Simulation summary

Within DFT (r2SCAN), 22Al₂O₃-42.5SiO₂-19.7K₂O-15.7B₂O₃ glass (mol%) (remark: a learned potential made the glass) is found to have a dielectric constant κ (static) of 5.77.
69.5In₂O₃-30.5SnO₂ glass (mol%) was studied in DFT (r2SCAN) (remark: a learned potential made the glass), where its dielectric constant κ (static) equals 15.5.
Within DFT (r2SCAN), 63.9Al₂O₃-19.7ZrO₂-16.4SiO₂ glass (mol%) (remark: a learned potential made the glass) is found to have a dielectric constant κ (static) of 8.92.
Within DFT (r2SCAN), 64ZnO-36SnO₂ glass (mol%) (remark: a learned potential made the glass) is found to have a dielectric constant κ (static) of 14.8.
Within DFT (r2SCAN), Hf₀.₆₅La₀.₃₅O₁.₆₆₆N₀.₁₀₆ glass (remark: a learned potential made the glass) is found to have a dielectric constant κ (static) of 21.2.
Si₄₆Te₅₄ glass was studied in DFT (r2SCAN) (remark: a learned potential made the glass), where its dielectric constant κ (static) equals 11.6.
Within DFT (r2SCAN), 90.3HfO₂-7.2MgO-2.6Nb₂O₅ glass (mol%) (remark: a learned potential made the glass) is found to have a dielectric constant κ (static) of 19.0.
39.3In₂O₃-32.6GeO₂-19.3ZnO-8.9Al₂O₃ glass (mol%) was studied in DFT (r2SCAN) (remark: a learned potential made the glass), where its dielectric constant κ (static) equals 12.0.
Within DFT (r2SCAN), Ge₂₁Si₆Se₇₃ glass (remark: a learned potential made the glass) is found to have a dielectric constant κ (static) of 7.74.
Al₀.₅₃Y₀.₄₇O₀.₇₆₆N₀.₄₉ glass was studied in DFT (r2SCAN) (remark: a learned potential made the glass), where its dielectric constant κ (static) equals 15.9.
80SnO₂-12SiO₂-8ZnO glass (mol%) was studied in DFT (r2SCAN) (remark: a learned potential made the glass), where its dielectric constant κ (static) equals 13.7.
58HfO₂-27SiO₂-15TiO₂ glass (mol%) was studied in DFT (r2SCAN) (remark: a learned potential made the glass), where its dielectric constant κ (static) equals 13.4.